Formula	Case	Method	Remark	Result
hexafluoroacetylacetone (enol) adsorbed on Si(100)-(2×1), with one OH and one H on each dimer, and every OH on the same side of the row	molecularly adsorbed at 0.85 per nm²	r2SCAN+rVV10	not checked against measurements; at best metastable, as a reacted form is lower in r2SCAN+rVV10	E_ad (negative values indicate attraction to the surface) -0.67 eV
cyclohexene adsorbed on hydroxylated α-Al2O3(0001), with 15.3 bridging OH per nm²	molecularly adsorbed at 0.73 per nm²	HSE06-D3//r2SCAN+rVV10	not checked against measurements	E_ad (negative values indicate attraction to the surface) -0.65 eV
SiH4 adsorbed on Ru(0001), with a full layer of H in fcc hollows	coverage 0.99 per nm², intact	vdW-DF2	not checked against measurements	E_ad (negative values indicate attraction to the surface) -0.19 eV
SiCl4 on C-type (bixbyite) In2O3(111) after fluorination to 10.1 F per square nanometre	molecularly adsorbed at 0.56 per nm²	HSE06-D3//r2SCAN+rVV10	not checked against measurements; one of several forms of this termination; at best metastable, as a reacted form is lower in r2SCAN+rVV10; a bond of the surface opens	E_ad (negative values indicate attraction to the surface) -0.72 eV
BuSH adsorbed on amorphous HfO2 with 6.7 OH per nm²	coverage 0.84 per nm², intact	ωB97M-V//r2SCAN+rVV10	not checked against measurements; one small patch, and a learned potential made the glass	E_ad (negative values indicate attraction to the surface) -1.16 eV
adsorbed BCl3 on amorphous SiO2 at an OH coverage of 4.1 groups per nm²	molecularly adsorbed at 0.69 per nm²	CCSD(T)-corrected RPA+rSE//r2SCAN+rVV10	not checked against measurements; one small patch, and a learned potential made the glass; the surface is metastable, as it has a lower form	E_ad (negative values indicate attraction to the surface) -0.73 eV
SiCl3I adsorbed on the Si-terminated (112) surface of tetragonal MoSi2	-	rev-vdW-DF2	this method missed its lab check	adsorption energy, with more negative values meaning stronger binding -0.52 eV; formation energy relative to HCl(g), SiH4(g), HI(g) and H2(g) -3.52 eV
Zr(NEtMe)4 adsorbed on Si0.5Ge0.5(100)-(2×1), with one H on each dimer atom	molecularly adsorbed at 0.41 per nm²	ωB97M-V//r2SCAN+rVV10	not checked against measurements; one random arrangement of the alloy	E_ad (negative values indicate attraction to the surface) -0.92 eV
BF3 on F- and NH-terminated β-Si3N4(0001) (6.0 and 6.0 per nm², respectively)	molecularly adsorbed at 0.67 per nm²	HSE06-D3//r2SCAN+rVV10	not checked against measurements	E_ad (negative values indicate attraction to the surface) -0.28 eV
HI adspecies on the Si termination of NbSi2(10-12)	-	optB88-vdW//rev-vdW-DF2	the same calculation in rev-vdW-DF2 missed its lab check	adsorption energy, with more negative values meaning stronger binding -0.38 eV
HNEtMe adsorbed on TiN(111), with a full layer of NH in the places of the next N	molecularly adsorbed at 1.08 per nm²	r2SCAN+rVV10	not checked against measurements; an idealized termination	E_ad (negative values indicate attraction to the surface) -0.48 eV
MoOCl3 adsorbed on Mo(110) with an Cl precoverage of 5.3 nm⁻²	A = 1.12 nm²	optB88-vdW//rev-vdW-DF2	the same calculation in rev-vdW-DF2 missed its lab check on clean surfaces; the layer rearranges into a higher form than its reference, and a lower one may exist; it may split as it lands	adsorption energy, with more negative values meaning stronger binding -3.79 eV
HfF4 adsorbed on bare RuO2(110)	coverage 0.85 per nm², intact	vdW-DF2	the same calculation in r2SCAN+rVV10 missed its lab check	E_ad (negative values indicate attraction to the surface) -1.87 eV